Simulation summary

| Compound | Space group | Case | Theory | Remark | Result | experiment |
|---|---|---|---|---|---|---|
| YSc3O6 | Ia-3 | Y vacancy | r2SCAN with HSE06 band edges | - | 0–0 transition energy for electron capture starting from charge state -2 3.66 eV; structural relaxation energy after a defect of charge -2 captures an electron 1.19 eV; avg. phonon energy (e⁻ capture at q = -2) 58 meV; lower bound to the Huang-Rhys S factor for electron capture at a centre in charge state -2 20.5; classical energy barrier to non-radiative electron capture by the defect in charge state -2 1.27 eV; emission maximum assuming radiative electron capture by a center of charge -2 2.46 eV | - |
| Mg0.5Zn0.5GeO3 | R-3 | chemically disordered alloy | DFT (r2SCAN) | - | E_form -2.05 eV per atom | - |
| 2H-WSe2 | - | - | r2SCAN+rVV10 | - | E_form -0.61 eV per atom | formation enthalpy -185.3 kJ/mol (298 K) |
| (110)-oriented Al8Cr4La surface | I4/mmm | terminated by 2 Al over 2 Al and LaCr2 | DFT (r2SCAN) | - | electron work function 4.46 eV | - |
| Y6Al2O | Fm-3m | (100) surface, ending in Y2Al2 over Y4O | DFT (r2SCAN) | - | electron work function 2.79 eV | - |
| (011)-oriented MnLaTeO6 surface | C2/c | terminated by 2 O over 2 O and MnTe, from the bulk band edges | hybrid DFT (HSE06) | - | electron affinity χ 3.86 eV | - |
| (001)-oriented anatase TiO2 surface | - | terminated by O over Ti | DFT (r2SCAN) | - | theoretical energy gap at the surface 2.16 eV | - |
| orthorhombic ZrCaO3 | - | self-trapped hole polaron | DFT (r2SCAN) | - | trapping energy 0.69 eV; height of the level above the top of the valence band 1.87 eV; distortion energy E_dist 1.18 eV; hopping energy barrier E_hop 0.26 eV | - |
| Fe2Co3Ge | P-3m1 | (10-10) surface, ending in half a plane of CoGe over FeCo | DFT (r2SCAN) | - | surface energy γ 2.44 J m⁻² | - |
| Hf2ON2 | P1 | O vacancy, site 1a at 0.56 0.03 0.78 | hybrid DFT (HSE06) | further charges may be stable | trap level Et − Ev (2+/+) 1.69 eV; trap depth Ec − Et (2+/+) 1.47 eV; trap level Et − Ev (+/0) 2.14 eV; trap depth Ec − Et (+/0) 1.02 eV | - |
| AlZnON | Pmc2_1 | point defect C_N, assuming phase equilibrium with the bulk decomposition products | r2SCAN with HSE06 band edges | - | formation energy in the +1 charge state with the Fermi level at the valence band maximum 3.59 eV; formation energy in the 0 charge state with the Fermi level at the valence band maximum 4.46 eV; formation energy in the -1 charge state with the Fermi level at the valence band maximum 6.30 eV | - |
| SnCuEr3S7 | P6_3 | point defect Sb_Sn, growth conditions most conducive to defect formation | r2SCAN with HSE06 band edges | - | formation energy (EF = Eg/2) 0.97 eV | - |